Q: What does transition-state theory on r2SCAN+rVV10 give for the reaction O-H* + O-Al(OH)2* → (O)2Al(OH)* + H2O (condensation; following O-H* + AlMe3 → O-AlMe2* + CH4 and then O-AlMe2* + H2O → O-AlMe(OH)* + CH4 and then O-AlMe(OH)* + H2O → O-Al(OH)2* + CH4; the grafted Al is bonded to one O and one OH of the surface) on a-SiO<sub>2</sub> slab with a surface OH concentration of 4.1 per nm² (1.45 nm² cell) (remark: not checked against measurements; one patch of a glass that a learned potential made; the products lie above the transition state)?
A: The log₁₀(k/s⁻¹) for barrier crossing at 100 °C is 5.5, the log₁₀(k/s⁻¹) for barrier crossing at 200 °C is 7.0, the log₁₀(k/s⁻¹) for barrier crossing at 300 °C is 7.9 and the log₁₀(k/s⁻¹) for barrier crossing at 400 °C is 8.6.

Q: What does transition-state theory on r2SCAN+rVV10 give for the etch step (*N)2(*NH)SiH + HF(g) + HF(g) → (*N)2(*NH)SiF + HF(g) + H2(g) (HF replacing H, with a second HF as the proton's relay) on β-Si<sub>3</sub>N<sub>4</sub>(0001) surface with 6.0 Si-H and 6.0 NH groups per nm² (1.50 nm² cell) (remark: this method missed its lab check on barriers)?
A: The log10(k/s⁻¹) for barrier crossing from the adsorbed state at 25 °C is -13.8, the log10(k/s⁻¹) for barrier crossing from the adsorbed state at 250 °C is -2.8 and the log10(k/s⁻¹) for barrier crossing from the adsorbed state at 600 °C is 3.1.

Q: What does transition-state theory on HSE06-D3(BJ)//r2SCAN+rVV10 give for the etch step (*Ge)2(*GeH)Ge(OH) + HBr(g) → (*Ge)2GeBr(OH) + *GeH2 (HBr breaking the Ge-Ge dimer bond) on Ge(100)-(2×1) fully covered by OH–Ge–Ge–H dimers, all oriented the same way within the row (at the Ge that starts bonded to O at 1.80, Ge at 2.44, Ge at 2.45 and Ge at 2.51 Å, whose 2.51 Å bond breaks, 1.28 nm² cell) (remark: r2SCAN+rVV10 missed its lab check on barriers; a higher saddle may lie on the way; a proton is already shared or passed in the adsorbed state)?
A: The log10(k/s⁻¹) for barrier crossing from the adsorbed state at 25 °C is -13.8, the log10(k/s⁻¹) for barrier crossing from the adsorbed state at 250 °C is -2.1 and the log10(k/s⁻¹) for barrier crossing from the adsorbed state at 600 °C is 4.2.